First-principles data

L12 YPt3 by r2SCAN => highest phonon energy 25 meV
PrPdP (P6_3/mmc, no. 194), electrons by HSE06 => highest power factor over relaxation time (300 K) 1.8 ×10¹⁰ W/(m K² s), highest power factor over relaxation time (600 K) 6.5 ×10¹⁰ W/(m K² s), highest power factor over relaxation time (900 K) 11 ×10¹⁰ W/(m K² s)
BaTaF7 (P2_1/m, no. 11), holes by HSE06 + spin-orbit coupling (remark: The holes are so heavy that they may hop rather than move in bands, which the calculation assumes) => highest power factor over relaxation time (300 K) 11 ×10¹⁰ W/(m K² s), highest power factor over relaxation time (600 K) 12 ×10¹⁰ W/(m K² s), highest power factor over relaxation time (900 K) 10 ×10¹⁰ W/(m K² s)
PbGe(PO4)2 (C2/c, no. 15), electrons by HSE06 + spin-orbit coupling => Seebeck coefficient at 600 K (doping 1e+18 per cm³) -583 μV/K, Seebeck coefficient at 600 K (doping 1e+19 per cm³) -386 μV/K, Seebeck coefficient at 600 K (doping 1e+20 per cm³) -200 μV/K, Seebeck coefficient at 600 K (doping 1e+21 per cm³) -64 μV/K
Ag3CrO4F (P-43m, no. 215) by r2SCAN + spin-orbit coupling (remark: The undoped crystal's own electrons and holes change the coefficient by 10 μV/K or more up to 10¹⁸ per cm³ at 900 K, and the second set's often at heavier doping and lower temperature too. Those values hang on the gap, and on giving electrons and holes the same relaxation time. r2SCAN usually makes a gap too narrow. HSE06 gives these bands a gap of 2.45 eV) => undoped carriers of each sign (900 K) 1.2e+17 per cm³
alpha-samarium metaborate, T = 300 K by r2SCAN => cubic forces at classical thermal displacements percent of harmonic 13, four phonon percent of heat carrying phonons scattering 13, tunnelling percent of conductivity 9
LiC5H3O4N2·H2O (P1) by r2SCAN+rVV10 and r2SCAN (remark: signs depend on the cell's orientation) => piezoelectric stress coefficient (e21) 0.13 C/m², piezoelectric stress coefficient (e22) 0.08 C/m², piezoelectric stress coefficient (e23) -0.08 C/m², piezoelectric stress coefficient (e24) -0.13 C/m², piezoelectric stress coefficient (e25) -0.10 C/m², piezoelectric stress coefficient (e26) 0.11 C/m²
grandidierite (MgAl3SiO6(BO3)), T = 600 K by r2SCAN => lattice thermal conductivity (a) 4.0 W/(m K), lattice thermal conductivity (b) 7.3 W/(m K), lattice thermal conductivity (c) 6.0 W/(m K)
BeZnSi2As4 (I-4, no. 82), holes by r2SCAN + spin-orbit coupling => Seebeck coefficient at 600 K (doping 1e+18 per cm³) 582 μV/K, Seebeck coefficient at 600 K (doping 1e+19 per cm³) 386 μV/K, Seebeck coefficient at 600 K (doping 1e+20 per cm³) 206 μV/K, Seebeck coefficient at 600 K (doping 1e+21 per cm³) 83 μV/K
Mg2Zn3SeS4 (I-4m2, no. 119) by r2SCAN => largest shear thickness coupling k2 2.6 %, largest clamped film e31f 0.26 C/m², largest harvesting figure 1.0 GPa
monoclinic lanthanum disulfide by r2SCAN => electronic permittivity 7.59, ionic permittivity 11.4, refractive index 2.75, birefringence 0.284, reflectance below the gap 0.218, electronic polarisability 11.5 Å³ per formula unit
W3MoTe2Se6 (P-6m2, no. 187) by HSE06 => electronic permittivity 12.5, refractive index 3.54, birefringence 1.380, reflectance below the gap 0.313, electronic polarisability 49.6 Å³ per formula unit
La3MoO6 (R-3, no. 148), T = 600 K by r2SCAN+U => frequency below which heat is carried (50%) 45 cm-1, frequency below which heat is carried (90%) 128 cm-1
Mg4TeSe2S (P-4m2, no. 115), electrons by r2SCAN + spin-orbit coupling => Seebeck coefficient at 300 K (doping 1e+18 per cm³) -311 μV/K, Seebeck coefficient at 300 K (doping 1e+19 per cm³) -134 μV/K, Seebeck coefficient at 300 K (doping 1e+20 per cm³) -37 μV/K
CsBF4 (Pnma) by HSE06 => electronic permittivity 1.86, refractive index 1.36, birefringence 0.005, reflectance below the gap 0.024, electronic polarisability 5.64 Å³ per formula unit [experiment: refractive index 1.36 (barite type, at 589 nm, single value)]
MgZr4N5 (I4/m, no. 87) by r2SCAN => mean on site force constant (Mg) 130 N/m, mean on site force constant (Zr) 244 N/m, mean on site force constant (N) 197 N/m
PbSb2O6 (P-31m), electrons by r2SCAN + spin-orbit coupling => Seebeck coefficient at 300 K (doping 1e+18 per cm³) -382 μV/K, Seebeck coefficient at 300 K (doping 1e+19 per cm³) -193 μV/K, Seebeck coefficient at 300 K (doping 1e+20 per cm³) -60 μV/K
BiSb7Te12 (C2/m, no. 12), holes by r2SCAN + spin-orbit coupling (remark: The undoped crystal's own electrons and holes change the coefficient by 10 μV/K or more up to 10¹⁸ per cm³ at 300 K, up to 10¹⁹ at 600 K and up to 10²⁰ at 900 K, and the second set's often at heavier doping and lower temperature too. Those values hang on the gap, and on giving electrons and holes the same relaxation time. r2SCAN usually makes a gap too narrow. In the DFT code and without spin-orbit coupling, HSE06 gives these bands a gap of 0.48 eV) => Seebeck coefficient at 600 K (doping 1e+18 per cm³) 65 μV/K, Seebeck coefficient at 600 K (doping 1e+19 per cm³) 165 μV/K, Seebeck coefficient at 600 K (doping 1e+20 per cm³) 179 μV/K, Seebeck coefficient at 600 K (doping 1e+21 per cm³) 47 μV/K
B8O (Cm, no. 8) by r2SCAN (remark: signs depend on the cell's orientation) => Pockels coefficient (r33) 0.73 pm/V, Pockels coefficient (r23) -0.58 pm/V, Pockels coefficient (r42) -0.56 pm/V, Pockels coefficient (r62) 0.31 pm/V, Pockels coefficient (r31) -0.27 pm/V, Pockels coefficient (r53) -0.23 pm/V
B19 VPt (Pmma, no. 51) by r2SCAN => highest phonon frequency 297 cm-1, mean phonon frequency 176 cm-1, Debye temperature of the mean phonon frequency 338 K, widest phonon gap 0 cm-1, zero point energy 32.8 meV/atom, isochoric specific heat at 298 K 0.190 J/(g K)
HgBeSe2 (Pna2_1, no. 33) by r2SCAN => vibrational free energy (50 K) 36 meV/atom, vibrational free energy (100 K) 31 meV/atom, vibrational free energy (200 K) 9 meV/atom, vibrational free energy (298 K) -23 meV/atom, vibrational free energy (600 K) -162 meV/atom, vibrational free energy (1000 K) -405 meV/atom
Cu3PSe3S (Cm, no. 8), electrons by HSE06 + spin-orbit coupling => Seebeck coefficient at 900 K (doping 1e+18 per cm³) -599 μV/K, Seebeck coefficient at 900 K (doping 1e+19 per cm³) -414 μV/K, Seebeck coefficient at 900 K (doping 1e+20 per cm³) -234 μV/K, Seebeck coefficient at 900 K (doping 1e+21 per cm³) -107 μV/K
SrAl2(P2O7)2 (P-1, no. 2), T = 300 K by r2SCAN => lattice thermal conductivity 4.2 W/(m K), isotopically pure lattice thermal conductivity 4.2 W/(m K), lattice thermal conductivity in 100 nm grains 3.6 W/(m K), lattice thermal diffusivity 1.9 mm²/s, isochoric heat capacity 2.24 MJ/(m³ K), heat capacity weighted anharmonic linewidth percent of frequency 1.5
Y2Rh2CuSi3 (Amm2, no. 38) by r2SCAN => resistivity at 300 K (a) 22 μΩ cm, resistivity at 300 K (b) 36 μΩ cm, resistivity at 300 K (c) 19 μΩ cm